Computed values

When InGa6P7 in R3m, No. 160 is calculated with DFT (PBEsol), the computed largest eigenvalue gap in the neighborhood of the Fermi level is 1.122 eV and the computed energy separation between the highest filled and lowest empty states is 1.122 eV.
When undoped Cu2ZnSiSe4 (orthorhombic, wurtzite-derived, Pmn21) is measured, the band gap is 2.2 eV. We ran DFT (PBEsol) on a manganese atom occupying a silicon lattice site in wurtzstannite Cu2ZnSiSe4 (1 of 4 replaced) and found that its computed largest eigenvalue gap in the neighborhood of the Fermi level is 0.307 eV and its computed energy separation between the highest filled and lowest empty states is 0.000 eV.
When a lutetium atom occupying a lanthanum lattice site in LaY3O6 in R3, No. 146 (1 of 4 replaced) is calculated with hybrid DFT (HSE06), the computed largest eigenvalue gap in the neighborhood of the Fermi level is 5.731 eV and the computed energy separation between the highest filled and lowest empty states is 5.731 eV.
We ran hybrid DFT (HSE06) on BaSr2Mn2Si4O14 in C2, No. 5 and found that its computed largest eigenvalue gap in the neighborhood of the Fermi level is 3.636 eV, its computed energy separation between the highest filled and lowest empty states is 3.636 eV and its maximum local spin moment is 3.484 Bohr magnetons.
We ran DFT (r2SCAN) on ScAgZrS4 in Imma, No. 74 and found that its computed largest eigenvalue gap in the neighborhood of the Fermi level is 0.834 eV and its computed energy separation between the highest filled and lowest empty states is 0.834 eV.
We ran HSE06+D3(BJ) on TiPt3SSe7 in Cm and found that its computed largest eigenvalue gap in the neighborhood of the Fermi level is 0.315 eV and its computed energy separation between the highest filled and lowest empty states is 0.315 eV.
We ran DD-r²SCANH on a carbon atom occupying an oxygen lattice site (4-fold site) in Ca2Ga2O5 in Ima2, No. 46 (1 of 20 replaced) and found that its computed largest eigenvalue gap in the neighborhood of the Fermi level is 4.362 eV, its computed energy separation between the highest filled and lowest empty states is 4.362 eV, its total spin magnetic moment of the cell is 2 Bohr magnetons and its maximum local spin moment is 1.145 Bohr magnetons.
We ran HISS on C substituting for O (site 1 of 2) in SrZrO3 in Pnma (1 in 24) and found that its computed largest eigenvalue gap in the neighborhood of the Fermi level is 2.997 eV, its computed energy separation between the highest filled and lowest empty states is 2.997 eV, its total spin magnetic moment of the cell is 2 Bohr magnetons and its maximum local spin moment is 1.209 Bohr magnetons.
When Hg substituting for B (site 1 of 4) in Ga3AlB4N8 in P3m1 (25% Hg) is calculated with hybrid DFT (HSE06), the computed largest eigenvalue gap in the neighborhood of the Fermi level is 0.626 eV and the computed energy separation between the highest filled and lowest empty states is 0.000 eV.
When an oxygen atom occupying a nitrogen lattice site (site 7 of 7) in Ga3AlB3N7 in R3m, No. 160 (with 3.57% oxygen) is calculated with B1WC, the computed largest eigenvalue gap in the neighborhood of the Fermi level is 2.746 eV and the computed energy separation between the highest filled and lowest empty states is 0.000 eV.
In the lab, TiO2 (TiO2 (B), C2/m) shows a band gap of 3.0 eV (n-type). We ran DFT (PBEsol) on a zirconium atom occupying a titanium lattice site (6-fold site) in TiO2-B (1 of 12 replaced) and found that its computed largest eigenvalue gap in the neighborhood of the Fermi level is 2.868 eV and its computed energy separation between the highest filled and lowest empty states is 2.868 eV.
In the lab, undoped ZnSiP2 (I-42d) shows a band gap of 2.13 eV (77 K, pseudodirect or indirect, weak, E perpendicular to c, possibly defect-related, absorption). When a rhodium atom occupying a silicon lattice site in chalcopyrite ZnSiP2 (with 12.5% rhodium) is calculated with vdW-DF-cx+U (remark: doubtful: the moment doesn't fit the electron count, so bands are partly filled on this k-mesh), the computed largest eigenvalue gap in the neighborhood of the Fermi level is 0.329 eV and the computed energy separation between the highest filled and lowest empty states is 0.000 eV.